Simulation summary

Q: What does PBEsol give for the (100) surface of Hf3CoGe2 (space group Pnma) (film 10.5 angstroms in thickness)?
A: The density of states within about 0.2 eV of the Fermi level is 0.686 states/eV per atom.

Q: What does PBEsol give for In substituting for Pd (In_{Pd}) (site 1 of 3) in La2Pd4Ge3Si (space group P-4m2) (substitution level 1/16)?
A: The substitution energy is 0.67 eV.

Q: What does PBEsol give for Fe substituting for Ta (Fe_{Ta}) (site 1 of 2) in triclinic BiTaO4 (substitution level 1/4) (remark: doubtful: the cell isn't fully relaxed)?
A: The net spin moment of the cell is 3 μB and the largest spin moment on one atom is 2.018 μB.

Q: What does optB88-vdW give for the (100) surface of LaPtInGa2 (space group P4/nmm) (8.8 Å film) (remark: doubtful: it includes the strain energy of another functional's geometry)?
A: The surface energy is 1.03 J/m2.